Q: What does r2SCAN+SOC give for L12 Ni3In?
A: The average DOS within approximately ±0.2 eV of the Fermi level is 0.714 states/eV per atom, the maximum local spin moment is 0.342 μB and the largest absolute orbital contribution to an atom's magnetic moment is 0.025 μB.

Task: estimate the PBEsol result for Ti2FePt9 intermetallic (space group P4/mmm, tetragonal) (remark: not the ground state).
Answer: ρ_calc 17.99 g cm⁻³, nearest-neighbor distance averaged over all atoms 2.730 Å, cell length a 3.889 Å, c-axis lattice parameter 11.64 Å and average distance from the Pt site to its 12 nearest neighbors 2.748 Å

Q: What does PET-OMat-S (machine-learned potential) give for HgGa4As4S (space group R3m) (+2.4% biaxial strain in the (10-10) plane)?
A: The total energy per atom referenced to zero strain is 10.10 meV per atom and the mean in-plane stress σ∥ (positive = tensile) is 2.697 GPa.

Task: estimate the PBEsol result for Y2CS (space group R-3m).
Answer: average DOS within approximately ±0.2 eV of the Fermi level 0.096 states/eV per atom

Q: What does PET-OMAD-S (machine-learned potential) give for GeSn3TeSe3 (space group Imma, orthorhombic) (Imma chemical order, 42% hetero-pairs)?
A: The volume per atom is 26.3 Å³/atom.

Task: estimate the HSEsol result for Sc6MgZnO2 (scandium magnesium zinc oxide) (space group Fm-3m, cubic) (+1.6% equibiaxial strain in (110)).
Answer: average DOS within approximately ±0.2 eV of the Fermi level 0.407 states/eV per atom, total energy per atom referenced to zero strain 6.344 meV per atom and mean in-plane stress σ∥ (positive = tensile) 3.670 GPa

Q: What does PBEsol give for CoCu5Pd3 intermetallic (space group Imm2, orthorhombic)?
A: The average DOS within approximately ±0.2 eV of the Fermi level is 0.957 states/eV per atom, the spin polarization ratio near the Fermi energy is -65.28 % and the maximum local spin moment is 1.768 μB.

Q: What does PBEsol give for Fe2Li6CuAg intermetallic (space group Cm, monoclinic)?
A: The magnetic moment per atom is 0.46 μB/atom.

Task: estimate the MACE-MPA-0+D3(BJ) (machine-learned potential) result for Mg2Cu3SbO6 (space group R-3c, rhombohedral).
Answer: Voigt–Reuss–Hill shear modulus 42.99 GPa, VRH-averaged elastic modulus E 113.6 GPa, elastic modulus C11 154.9 GPa, elastic modulus C12 46.41 GPa, elastic modulus C13 67.23 GPa and elastic modulus C33 361.2 GPa

Task: estimate the HSE06 result for SrMgCdSi2 (strontium magnesium cadmium silicide) (space group P42/mmc, tetragonal) (remark: doubtful: it includes the strain energy of another functional's geometry).
Answer: formation energy -0.29 eV/atom

Task: estimate the r2SCAN result for VW4Ge3 (vanadium tungsten germanide) (space group I4/mcm, tetragonal) (+1.5% (001) biaxial strain, out-of-plane dimension fixed).
Answer: total energy per atom referenced to zero strain 11.47 meV per atom and mean in-plane stress σ∥ (positive = tensile) 8.223 GPa

Task: estimate the PBEsol result for CoCuAs (cobalt copper arsenide) (space group P4/nmm, tetragonal).
Answer: average DOS within approximately ±0.2 eV of the Fermi level 0.785 states/eV per atom, spin polarization ratio near the Fermi energy 8.05 % and maximum local spin moment 0.109 μB